{"formula": "LiScSi", "sg": "F-43m, #216", "xc": "PBE", "net magnetic moment μ [μB/atom]": 0.0}
{"formula": "CeIrAl", "sg": "Pnma", "xc": "r2SCAN", "average volume per atom [Å^3/atom]": 20}
{"formula": "MnGeO4", "sg": "I41md", "xc": "r²SCAN+U", "ferromagnetic stabilization energy relative to the lowest competing magnetic order [meV per magnetic atom]": -12}
{"formula": "NdPtSb", "sg": "F-43m, #216", "xc": "PBE", "mass density [g/cm^3]": 9.89, "energy above the convex hull of competing phases [meV atom⁻¹]": -104}
{"formula": "FeCo2Ni", "sg": "I-4, #82", "xc": "r2SCAN", "average volume per atom [Å^3/atom]": 11}
{"formula": "MnTcO3", "sg": "R-3, #148", "case": "u: 4.2, double counting: following, kelvin: 600", "xc": "PBEsol+DMFT at 600 K with U = 4.2 eV, paramagnetic", "gap in the paramagnetic DMFT spectral function [eV]": 1.4, "maximum single-axis long-lived local moment of the paramagnetic phase from DMFT [μ_B]": 4.7, "largest equal-time local moment along one axis in DMFT [μ_B]": 4.77}
{"formula": "chalcopyrite lithium aluminum ditelluride", "xc": "a fit to the RPA's screening (on r²SCAN's bands)", "screening wave vector [Å⁻¹]": 1.11}
{"formula": "Li2MnI4", "sg": "I-42m, #121", "xc": "r²SCAN+U", "average volume per atom [Å^3/atom]": 37}
{"formula": "Ta3PdH3", "sg": "Pmma, #51", "xc": "PBE", "mass density [g/cm^3]": 14.39, "energy above the convex hull of competing phases [meV atom⁻¹]": 44, "cohesive energy E_c [eV per atom]": 5.15, "density of states at the Fermi energy [per eV per atom]": 0.33}
{"formula": "Mn4Fe4Co7Si5", "sg": "R3m, #160", "xc": "r2SCAN", "largest atom-resolved magnetic moment [μ_B]": 3.15, "magnetic polarization J [T]": 1.28, "abs(P(E_F)) [%]": 19, "ferromagnetic stabilization energy relative to the lowest competing magnetic order [meV per magnetic atom]": -46}
{"formula": "RbPtP", "sg": "P-6m2, #187", "xc": "r²SCAN+rVV10", "E_form [eV per atom]": -0.6}
{"formula": "ScFe2Si2", "sg": "Pbcm, #57", "case": "spin-unpolarized", "xc": "r2SCAN", "calculated band gap E_g [eV]": 0.0}
{"formula": "Mn(NH3)2S", "sg": "Imm2", "xc": "r²SCAN+rVV10", "largest atom-resolved magnetic moment [μ_B]": 4.02, "magnetic polarization J [T]": 0.00, "ferromagnetic stabilization energy relative to the lowest competing magnetic order [meV per magnetic atom]": -73}
{"formula": "PbGeTeO6", "sg": "P312, #149", "xc": "HSE06", "net magnetic moment μ [μB/atom]": 0.0}
{"formula": "Mg3ZnSe4", "sg": "I-42m, #121", "xc": "HSEsol", "net magnetic moment μ [μB/atom]": 0.0}
{"formula": "Ni9Sn", "sg": "P4/mmm, #123", "xc": "r2SCAN", "calculated band gap E_g [eV]": 0.0}
{"formula": "NaHF(BF4)", "sg": "Cc", "xc": "r2SCAN", "highest longitudinal piezoelectric stress constant [C/m²]": 0.29, "maximum effective transverse piezoelectric coefficient e31,f [C/m²]": 0.31}
{"formula": "wolframite-type magnesium wolframate", "sg": "P2/c, #13", "xc": "r²SCAN+U", "rigidity modulus [GPa]": 70, "Young's modulus [GPa]": 182}
{"formula": "ScRhC2", "sg": "P4/nmm, #129", "xc": "the learned potential PET-MAD, at its own relaxed structure and not DFT's", "volume V from ML-potential-only geometry optimization [Å^3/atom]": 11.73, "MLIP formation energy of the MLIP-relaxed structure [eV per atom]": -0.284, "ML-potential energy above competing phases at the potential's own optimised structure [meV atom⁻¹]": 264}
{"formula": "Cs3LaF6", "sg": "Fm-3m", "xc": "PBE", "E_form [eV per atom]": -3.2}
{"formula": "cobaltosic oxide", "sg": "Imma, #74", "xc": "r2SCAN", "E_form [eV per atom]": -1.3, "measured": "Co3O4 (Fd-3m): formation enthalpy = -866.7 kJ/mol (298 K)"}
{"formula": "Ag3LuTe3", "sg": "R-3c, #167", "xc": "r²SCAN+rVV10", "mass density [g/cm^3]": 7.86, "energy above the convex hull of competing phases [meV atom⁻¹]": 99, "cohesive energy E_c [eV per atom]": 3.59}
{"formula": "K2NiPdF6", "sg": "P4/mbm, #127", "xc": "r²SCAN+U", "average volume per atom [Å^3/atom]": 14}
{"formula": "LuAu2", "sg": "I4/mmm, #139", "xc": "r2SCAN", "K_0 [GPa]": 121}